First-principles data

1. Ca2CrO4 (I4/mmm): DFT (LDA) magnetic moment per atom 0.26 μB/atom
2. rhombohedral OsLiAs2O6 (R3): DFT-r2SCAN magnetic moment per atom 0.30 μB/atom
3. tetragonal ZnPt4Co (P4/mmm): DFT-PBEsol magnetic moment per atom 0.44 μB/atom
4. tetragonal VHfO4 (I41md), [100] axis strained uniaxially by +1.5%: DFT-PBEsol magnetic moment per atom 0.17 μB/atom
5. monoclinic Gd2BaS3 (C2/m): DFT-HSE06 magnetic moment per atom 0.00 μB/atom
6. tetragonal Pt2FeTa (I4/mmm), 120° spiral magnetic order: WC magnetic moment per atom 0.00 μB/atom
7. tetragonal Al6CrHf (P4/mmm), spin-parallel state: DFT (LDA) magnetic moment per atom 0.18 μB/atom
8. monoclinic Fe4Mn (C2/m), biaxial ε∥ = +3.6%, (001) plane: DFT-PBEsol magnetic moment per atom 1.91 μB/atom
9. Mn2IrO4 (P2/m): PBEsol+SOC magnetic moment per atom 1.28 μB/atom
10. Ti3Co3Ge2Si (P-62m), -3% uniaxial strain along [11-20], other dimensions held: DFT-PBEsol magnetic moment per atom 0.00 μB/atom
11. hexagonal Mn3GeN2 (P63/mmc): AM05+SOC magnetic moment per atom 1.55 μB/atom
12. tetragonal Ga2CoRh4Mg (P4/mmm), [001], [110] shear strain component = +1.2%: DFT (LDA) magnetic moment per atom 0.38 μB/atom
13. tetragonal Sr3Ru2O7 (SRO327) (I4/mmm), biaxial ε∥ = +2%, (110) plane: HISS magnetic moment per atom 0.33 μB/atom
14. monoclinic Pt2SnV2Te10 (Cm): rVV10 magnetic moment per atom 0.21 μB/atom
15. tetragonal MnZnHf (I4mm): DFT (LDA) magnetic moment per atom 0.00 μB/atom
16. tetragonal NiCo2Ta (I-4m2), [100], [001] shear strain component = +3%: DFT-PBEsol magnetic moment per atom 0.39 μB/atom
17. tetragonal MnCaO2 (P4/mmm), in the CaFeO2 lattice: DFT-PBEsol magnetic moment per atom 0.80 μB/atom
18. tetragonal Ag3Ti2 (I4/mmm), 5 GPa: DFT-HSE06 magnetic moment per atom 0.46 μB/atom
19. tetragonal ZnMnLa2As2S2 (P-4m2), biaxial ε∥ = +1%, (100) plane: DFT-HSE06 magnetic moment per atom 0.00 μB/atom
20. cubic V7CaO12 (Im-3): DFT-PBEsol magnetic moment per atom 0.65 μB/atom
21. rhombohedral Ni5Ba6O15 (R32), biaxial ε∥ = +1%, (10-10) plane: DFT-HSE06 magnetic moment per atom 0.08 μB/atom
22. tetragonal Ni4Rh (I4/mmm): DFT-HSE06 magnetic moment per atom 0.92 μB/atom
23. monoclinic TiCsSe2 (C2/c), biaxial ε∥ = -2%, (100) plane: WC magnetic moment per atom 0.25 μB/atom
24. monoclinic VZrS3Se (Pm): BEEF-vdW magnetic moment per atom 0.17 μB/atom